gas-phase dissociation SiH3Me → SiH3 + CH3 by B2GP-PLYP-D3(BJ)//ωB97X-D3(BJ) (remark: not checked against measurements) -> bond dissociation energy at 0 K 3.68 eV
Σ3 (111)[1-10] symmetric tilt grain boundary in diamond-cubic Ge by DFT-r2SCAN (remark: not checked against measurements) -> grain boundary energy 0.034 J/m², excess volume per area 0.01 Å